Simulation summary

NaAgCl2 (space group P4/nmm), 4 + 4 superlattice by PET-MAD-S 1.6+D3(BJ) (machine-learned potential) -> formation energy per atom -1.42 eV atom⁻¹
tetragonal Na$_2$Ag$_2$TeSe (space group P4/nmm, no. 129), 2:2 superlattice by MS2 (remark: doubtful: it includes the strain energy of another functional's geometry) -> formation energy per atom -0.59 eV atom⁻¹
YScAlN3 (space group P2/c), 2 + 2 superlattice by PBEsol -> formation energy per atom -1.61 eV atom⁻¹
tetragonal In$_4$Al$_2$PNSb$_4$ (space group P-4m2, no. 115), 1:1 superlattice by PET-MAD-S 1.6 (machine-learned potential) -> formation energy per atom -0.10 eV atom⁻¹
trigonal MoWSi$_2$C$_4$ (space group P3m1, no. 156), 2:2 superlattice by r2SCAN (remark: doubtful: it includes the strain energy of another functional's geometry) -> formation energy per atom 0.24 eV atom⁻¹
K2SeBr3Cl3 (space group R3m), 1 + 1 superlattice by SCAN (remark: doubtful: it includes the strain energy of another functional's geometry) -> formation energy per atom -1.22 eV atom⁻¹
tetragonal MnCoCuAl (space group P4mm, no. 99) by r2SCAN (remark: not the ground state; doubtful: it includes the strain energy of another functional's geometry) -> formation energy per atom -0.29 eV atom⁻¹
cubic magnesium phosphide (space group Pn-3m, no. 224) by PBEsol -> formation energy per atom -0.47 eV atom⁻¹; vs experiment: Mg3P2 (cubic, Ia-3): formation enthalpy -466 kJ/mol
tetragonal Al$_3$Au (space group I4/mmm, no. 139) by PBEsol -> formation energy per atom -0.14 eV atom⁻¹
orthorhombic BaCaNb$_2$O$_6$ (space group Amm2, no. 38) by PBEsol -> formation energy per atom -2.94 eV atom⁻¹
tetragonal PtAgCu$_2$ (space group P4/mmm, no. 123) by PBE (remark: doubtful: it includes the strain energy of another functional's geometry) -> formation energy per atom -0.04 eV atom⁻¹
rhombohedral LaYAl$_2$O$_6$ (space group R32, no. 155), 1:1 superlattice by PBEsol -> formation energy per atom -3.43 eV atom⁻¹
cubic cesium germanium bromide (space group Pm-3m, no. 221) by PET-MAD-S 1.6 (machine-learned potential) -> formation energy per atom -1.35 eV atom⁻¹
NbW2CrAsP (space group P4mm), 1 + 1 superlattice by r2SCAN (remark: doubtful: it includes the strain energy of another functional's geometry) -> formation energy per atom -0.11 eV atom⁻¹
rhombohedral AlInN$_2$ (space group R-3m, no. 166) by PET-OMat-S (machine-learned potential) -> formation energy per atom -0.37 eV atom⁻¹
hexagonal BaAgBi (space group P6$_3$/mmc, no. 194) by RPBE -> formation energy per atom -0.72 eV atom⁻¹